{"compound": "Li2Ga2S3Se", "space_group": "C2", "method": "HSE06", "average of the 4 shortest interatomic distances from the Li site [angstrom]": 2.460}
{"compound": "Li2Al2SeS3", "space_group": "C2", "method": "HSE06", "average of the 4 shortest interatomic distances from the Li site [angstrom]": 2.470}
{"compound": "Li2Al2Se3Te", "space_group": "C2", "method": "r2SCAN", "average of the 4 shortest interatomic distances from the Li site [angstrom]": 2.620}
{"compound": "Li2CdSiSe3Te", "space_group": "Cm", "method": "HSE06", "average of the 4 shortest interatomic distances from the Li site [angstrom]": 2.581}
{"compound": "KTlLi4Nb2S8", "space_group": "Pm", "method": "PBEsol", "average of the 4 shortest interatomic distances from the Li site [angstrom]": 2.455}